Computed values

| compound | space group | case | functional | remark | result |
|---|---|---|---|---|---|
| orthorhombic cesium tetrachloroferrate(III) (CsFeCl4) | Pnma, #62 | neutral Li interstitial (Li_i), 24 atoms per supercell, pure elements as reference | r2SCAN+rVV10 | doubtful: it includes the strain energy of another functional's geometry | formation energy -2.23 eV |
| monoclinic Nb2Te3(010) slab | P2_1/m, #11 | 7.2-Å-thick slab | optPBE-vdW | - | work function 5.02 eV |
| tetragonal Ti5TaSb2 | P-4m2, #115 | neutral Ta antisite on the Sb site (Ta_Sb), supercell of 32 atoms | r2SCAN meta-GGA | - | density of states within about 0.4 eV of the Fermi level 1.203 states/eV per atom |
| orthorhombic La3YSb4 | Cmmm, #65 | neutral Y monovacancy (V_Y), 32 atoms per supercell, pure elements as reference | SevenNet-0 (machine-learned potential) | - | formation energy 3.91 eV |
| hexagonal Mo4AlGeC2 | P-6m2, #187 | neutral Mo monovacancy (V_Mo) (site 1 of 2), 32 atoms per supercell, pure elements as reference | r2SCAN meta-GGA | - | formation energy 0.83 eV |
| monoclinic Sc5NO5 | C2/m, #12 | - | r2SCAN meta-GGA | - | volume 11.6 Å³ per atom |
| Ta2Ir2AlSb | I-42d | (110) surface, 10.7 Å film | DFT (PBEsol) | - | work function 4.43 eV |
| tetragonal La2Ru2GeSi | P4mm, #99 | neutral native Ru interstitial (Ru_i), supercell of 24 atoms | AM05 | - | density of states within about 0.4 eV of the Fermi level 0.641 states/eV per atom |
| monoclinic YScTa2Ir4SbP3 | Pm, #6 | - | TPSS | doubtful: it includes the strain energy of another functional's geometry | formation energy -0.64 eV per atom |
| Ru5Rh | P-6m2 | (11-20) surface, 6.7 Å film | r2SCAN meta-GGA | - | surface energy 3.46 J/m² |
| trigonal magnesium orthosilicate (Mg2SiO4) | P-3m1, #164 | In-for-Si substitution (In_Si), site fraction 1/6 | r2SCAN meta-GGA | - | net spin moment of the cell 1 μB; largest spin moment on one atom 0.208 μB |
| Ba3HfZr2P6 | C2/m | - | PET-OMat-S (machine-learned potential) | - | transverse speed of sound in a polycrystal 2.872 km/s; elastic Debye temperature 324.7 K |
| nevskite (bismuth monoselenide) | - | Cd-for-Bi substitution (Cd_Bi) (site 2 of 3), site fraction 1/18 | MACE-MPA-0+D3(BJ) (machine-learned potential) | - | substitution energy -0.12 eV |
| trigonal Ta2Mo2S3Se5 | P3m1, #156 | - | r2SCAN+rVV10 | - | density of states within about 0.4 eV of the Fermi level 0.355 states/eV per atom |
| tetragonal NbNiSi2(100) slab | P4/nmm, #129 | 3.5-Å-thick slab | TM | - | magnetic moment 0.00 μB per atom |
| hexagonal La3FeGa3Ge2(10-10) slab | P-62m, #189 | 12.3-Å-thick slab | PET-OMat-S (machine-learned potential) | - | surface energy 0.73 J/m² |
| rhombohedral RuMn3S6 | R-3, #148 | neutral Mn monovacancy (V_Mn) (site 2 of 2), supercell of 30 atoms | DFT (PBEsol) | not the ground state | density of states within about 0.4 eV of the Fermi level 0.546 states/eV per atom; spin polarisation near the Fermi level -11.65 %; net spin moment of the cell 19.51 μB; largest spin moment on one atom 2.519 μB |
| monoclinic TeSe3O8 | Pm, #6 | - | HSE06+D3 | - | onset of strong absorption (10 per μm) 5.412 eV; reflectance at 589 nm 10.43 %; refractive index at 589 nm 1.954; extinction coefficient at 589 nm 0.000; refractive index at 193 nm 2.539; extinction coefficient at 193 nm 0.918 |
| Li2SiO3 | Cmc21 | B substituting for Si, 1 in 6 | DFT-LDA | doubtful: it includes the strain energy of another functional's geometry | substitution energy 3.22 eV |
| tetragonal Nb2Fe | I4/mcm, #140 | - | r2SCAN meta-GGA | - | formation energy 0.11 eV per atom |
| CdCl2-type cobalt chloride | - | isolated sheet, 2 layers thick | mTASK | - | magnetic moment 1.00 μB per atom |
| Ti4AlSb | C2/m | (110) surface, 3.4 Å film | DFT (PBEsol) | - | density of states within about 0.2 eV of the Fermi level 1.470 states/eV per atom |
| orthorhombic MnFeGe | Pnma, #62 | - | vdW-DF-cx | - | calculated band gap 0.00 eV |
| orthorhombic Pt5Zn3 | Cmmm, #65 | - | SCAN | - | density of states within about 0.4 eV of the Fermi level 0.475 states/eV per atom |